DFT results

Calculations on Cr on Ga's site in wurtzite GaN [P63mc] (charge -1, spin 2, about C3v symmetry, nucleus: Ga with 4 N at 1.91 to 1.96 Å, 3.19 Å from the atom with the most spin, mean of 3 alike) with DD-PBE0 on HSE06 geometries yield a quadrupole coupling eQVzz/h of ⁶⁹Ga of -8.93 MHz and a net spin on the atom (in its Voronoi cell) of 0.004 electrons.

Calculations on a pair made of an In-for-Ga substitution and a Ca-for-Ga substitution (In(Ga)–Ca(Ga)) in beta-Ga2O3 [C2/m] (charge +1, spin 1, on the Ga site with 6 O at a mean 2.00 Å and the Ga site with 6 O at a mean 2.00 Å, about C1 symmetry, nucleus: Ga with 6 O at 1.93 to 2.07 Å, 5.26 Å from the atom with the most spin) with HSE06 yield a quadrupole coupling eQVzz/h of ⁶⁹Ga of 16.2 MHz, a field-gradient asymmetry η of 0.74, a net spin on the atom (in its Voronoi cell) of -0.005 electrons, a net s spin on the atom (in its PAW sphere) of -0.003 electrons and a net p spin on the atom (in its PAW sphere) of -0.005 electrons.